Simulation summary

With r2SCAN ΔSCF on r2SCAN+rVV10 geometries, we obtain for an O atom (in C4FeO4; bonded to C; one of 2 alike) of the adsorbed product of the step Fe(CO)5 → Fe(CO)4* + CO on hydroxylated monoclinic HfO2(-111), with 2.3 terminal OH and 2.3 bridging OH per nm² (coverage 0.76 per nm²) (remark: not checked against measurements; the product may have lower forms) an O 1s initial-state CLS relative to the O bonded to C in the free Fe(CO)5 molecule, mean of 5 such atoms of -0.40 eV.

Calculations on AlSb (F-43m) at a substitutional Ge doping level of 5.4×10²⁰ cm⁻³ (Sb-site dopant fraction x = 3.12%) (periodic array of neutral dopants, at the undoped r2SCAN+rVV10 lattice, no spin-orbit coupling) with HSE06 on r2SCAN geometries (remark: this method missed its lab check) yield a free-hole optical mass m_opt of 0.412 m0 and an unscreened Drude plasma energy of 1.34 eV.

With r2SCAN+rVV10, we obtain for the band of the wag of NH2 bonded to two Ir (the lower in wavenumber of 2 such; one mode per cell) at the reacting site after the step N2H4 → NH2* + NH2* (N2H4 dissociates at its N-N bond) on pristine Ir(111) slab (1.0 nm² cell) (remark: not checked against measurements; the product may have lower forms) an out-of-plane IR intensity per cell of 0.0 km/mol.

Calculations on the Os_Al defect in alpha-Al2O3 (in its lowest form at each charge) with r2SCAN (remark: not checked against measurements) yield a relaxation volume in charge state +1 with the Fermi level at the valence band maximum of 7.5 Å^3 and a charge-state +1 relaxation volume, Fermi level pinned to the conduction band edge of 15.5 Å^3.

With r2SCAN ΔSCF, we obtain for an O atom (neighbours Ga at 1.85 Å (which has 3 O), Ga at 1.86 Å (6 O), Zn at 1.99 Å (4 O); 3.16 Å from the defect) at an O vacancy holding one H (charge -1; as H on metal; the missing O was bonded to 2 Ga and 1 Zn; nearest metals Ga at 1.5 Å, Ga at 1.5 Å, Zn at 2.0 Å, Zn at 3.8 Å and In at 3.8 Å) in amorphous InGaZnO4 (remark: not checked against measurements; a learned potential made the glass; metals trap two of the electrons, and in HSE06 such forms are almost never as stable as charge +1; without the cell's charged background, about 0.2 eV higher per unit of positive charge) a ΔBE(O 1s) relative to the O mean in the defect-free film of -0.35 eV.

With r2SCAN+rVV10, we obtain for a surface As atom (bonded to 3 Ga, and to W of the adsorbate; 0.3 Å below the adsorbate-free surface's top heavy atom) beside the adsorbed product of the step WF6 → WF5* + F* on pristine GaAs (110) facet (coverage 0.74 per nm²) (remark: the product may have lower forms) a length of the shortest arsenic–gallium bond of 2.47 Å, a largest bonded As–Ga distance of 2.62 Å and an arsenic–tungsten bond distance to the adsorbate of 2.52 Å.

Calculations on Ca/Ge co-doped zinc-blende AlN (16.7% Ca and 16.7% Ge, as fractions of cation sites) (stress-free, one quasi-random Al32Ca8Ge8N48 cell) with r2SCAN+rVV10 yield a volume per cation of 23.00 Å^3.

Calculations on Ag_i diffusion in IrSi in Pnma (axes b < a < c) with RPBE on r2SCAN geometries (remark: not checked against measurements) yield an activation energy for migration in the [010] direction of 1.52 eV, a migration barrier in all three dimensions of 2.18 eV, a formation energy of the highest transition state for Ag migration, referenced to bulk Ag of 4.24 eV, a true interstitial energy above the ground-state configuration on a host lattice site of 1.25 eV and an activation energy for migration as a true interstitial, with no stop on a host atom's site of 2.01 eV.

With PBEsol on r2SCAN geometries, we obtain for Ag interstitial in a-Zn2SiO4 (charge +1, mean over cells) (remark: not checked against measurements; a learned potential made the glass) a diffusion barrier for 10 Å of travel starting at the global-minimum site of 1.62 eV.

Calculations on a Sn atom (in a molecule with no bond to the surface; bonded to 4 N) of intact adsorbed Sn(NMe2)4 on trimethylsilylated α-cristobalite SiO2(101) (2.4 OSiMe3/nm², 2.4 OH/nm²) (coverage 0.61 per nm²) with PBEsol ΔSCF on r2SCAN+rVV10 geometries (remark: its lab check passed, but had no case like this; one of several forms of this termination; its calibration, in a metal, may not carry over; at best metastable, as a reacted form is lower) yield a Sn 3d5/2 core ionization energy (relative to the vacuum level of the surface with no adsorbate, calibrated using one experimental peak) of 491.01 eV.

With RPBE ΔSCF on r2SCAN+rVV10 geometries, we obtain for a C atom (bonded to 2 H and 2 C; one of 2 alike) of intact adsorbed butanal on bare Co(0001) (coverage 1.19 per nm²) (remark: its lab check passed, but had no case like this; the hole is probably overscreened in this small cell; a charge-transfer final state, so the main line may lie higher) a C 1s binding energy (referenced to the Fermi level, calibrated to one measured line) of 285.03 eV.

With HISS, we obtain for interstitial H near the interface of ZrO2/SiO2 on Si(001) (0.3 Å into the amorphous SiO2 from interface 4, the lower (001) face of Si against SiO2, bonded to 1 O at charge +1, bonded to 1 Si at charge -1) (remark: one site in one model; one charge is only metastable; its depth differs with its charge; the same calculation in HSE06 missed its lab check) an E(+1/0) − E_V, with E_V of Si of 1.64 eV and an E(0/-1) − E_V, with E_V of Si of -0.21 eV.

Calculations on a single Fe adatom on bare CoSi2(111), ending in a Si-Co-Si trilayer with RPBE (remark: the same calculation in r2SCAN+rVV10 missed its lab check on metal adatoms) yield an E_ads (vs. isolated atom, negative = bound) of -4.829 eV.

With optB86b-vdW on r2SCAN geometries, we obtain for Be migration by the vacancy mechanism in Ta2C in P-3m1 (on Ta's site, paired with a vacancy of Ta, rich limits set by the pure elements or spontaneous vacancies, ignoring other compounds) (remark: the same calculation in r2SCAN missed its lab check; diffusion in real samples may be far faster) a Ta-rich activation energy for diffusion via equilibrium vacancies of 7.73 eV and a C-rich activation energy for diffusion via equilibrium vacancies of 6.74 eV.

With HSE06 on r2SCAN geometries, we obtain for an O atom (bonded to 1 In and 2 Ga; 2.90 Å from the defect) (the higher in coupling of 2 such) at an O vacancy holding two H (charge 0; as two H on metals; the missing O was bonded to 2 In and 1 Ga; nearest metals Ga at 1.9 Å, Ga at 2.7 Å, In at 2.9 Å, Ga at 3.2 Å and In at 3.3 Å) in amorphous In-Ga oxide (In:Ga = 1:2) (remark: such values missed their lab check; a learned potential made the glass) a ¹⁷O quadrupole coupling constant (C_Q) of 5.17 MHz.

Calculations on the Mo_Sn defect in rutile SnO2 in P42/mnm (in its lowest form at each charge) with DD-r2SCAN (remark: the supercell may bias an open shell's anisotropy; not checked against measurements) yield a P_min (q = 0), lowest principal value of the elastic dipole tensor P_ij (P > 0 for expansion) of -2.5 eV, a second-largest principal component of the elastic dipole tensor for charge state 0 (positive if the defect expands the lattice) of -2.5 eV and an elastic dipole tensor, max. principal value (q = 0, > 0 for expansion) of -0.1 eV.

Calculations on the Zr_La–N_O complex in hexagonal La2O3 in P-3m1 (charge -2, on the O site with 6 La at 2.73 Å, atom: N with 1 Zr at 2.09 Å and 5 La at 2.69 to 3.25 Å, part of the defect) with HSE06 ΔSCF on r2SCAN geometries (remark: such values missed their lab check) yield a N 1s BE shift referenced to the nitrogen-on-oxygen defect with charge -1 of 0.14 eV.

With rev-vdW-DF2, we obtain for atomic N adsorbed on Al/Co-terminated CoAl(110) precovered with 6.6 Al(CH3) per nm² (0.91 nm² cell) a shortest N–Co bond length between adsorbate and surface of 1.77 Å and a shortest N–Al bond length between adsorbate and surface of 1.99 Å.

Calculations on outward Cl diffusion at Ru(0001) (1.7 Cl atoms/nm², from its most stable site 2.15 to 4.3 Å deep to that on the surface) with BEEF-vdW on rescaled rev-vdW-DF2 geometries (remark: not checked against measurements; metastable, as a structure with a displaced host atom lies over 1 eV lower; the saddle leads to a state with a displaced host atom; not the effective barrier, as the route passes a lower minimum that would trap the atom) yield an energy of the saddle point relative to the starting site, without zero-point energy of 0.08 eV.

With HSE06, we obtain for a substitutional H on an O site in amorphous indium tin oxide (In/Sn = 1/1) (mean over sites) (remark: a learned potential made the glass; not checked against measurements) a reaction energy per H for filling the vacancy from H2 gas (negative = favorable), charge state 0 when empty and +1 when filled, Fermi level at the CBM of -0.34 eV and a reaction energy per H for filling the vacancy from H2 gas (negative = favorable), charge state +2 when empty and +1 when filled, Fermi level at the CBM of -0.25 eV.

Calculations on *CH3CH2I → *CH3CHI + *H on Mo(110) predosed with oxygen to 10.7 atoms nm⁻² (1.12 nm² cell) with harmonic transition-state theory on r2SCAN+rVV10//rev-vdW-DF2 (remark: the same calculation in rev-vdW-DF2 missed its lab check on clean surfaces' barriers; the layer has a lower arrangement that the search missed; the layer rearranges into a higher form than its reference, and a lower one may exist; further bonds break past the saddle) yield a base-10 logarithm of the forward reaction rate constant in s⁻¹ at 200 °C of 1.2, a base-10 logarithm of the forward reaction rate constant in s⁻¹ at 300 °C of 3.1 and a base-10 logarithm of the forward reaction rate constant in s⁻¹ at 400 °C of 4.5.

With PBEsol, we obtain for an individual Pt adatom at the Mg(0001) B-step with triangular microfacets (remark: the same calculation in r2SCAN+rVV10 missed its lab check on metal adatoms; the adatom is metastable, as it's lower once it enters or rearranges the surface) an energy change on adsorbing a free atom at the step's foot (negative if bound) of -7.170 eV.

With HSE06 (relaxed in HSE06), we obtain for interstitial H in amorphous In-Si oxide (In:Si = 5:1) (mean over sites) (remark: a learned potential made the glass; not checked against measurements; only 6 of 18 sites gave a value; in r2SCAN it would probably ionise first at some sites; a larger cell would probably lower r2SCAN's barrier at some sites) a lowest single-hop barrier from metal-bound H to hydroxyl, charge state -1 of 0.93 eV.

Calculations on an O atom (in ORu; bonded to Ru, and to 2 Ta of the surface) of reacted RuO4 (split into ORu (on Ta) and 3 × O (on Ta)) on pristine tantalum (110) substrate (coverage 0.81 per nm²) with RPBE ΔSCF on r2SCAN+rVV10 geometries (remark: its lab check passed, but had no case like this; other products may be lower) yield an O 1s binding energy (referenced to the Fermi level, calibrated to one measured line) of 530.57 eV.